With HSE06, we obtain for orthorhombic ScInGa2O6 [Imm2] a formation energy from the elements of -2.31 eV atom⁻¹. With PBEsol, we obtain for tetragonal Nb4VCo5 [P4/mmm] (in the Nb4VRh5 lattice) a DOS within ~0.2 eV of EF of 1.216 states/eV per atom.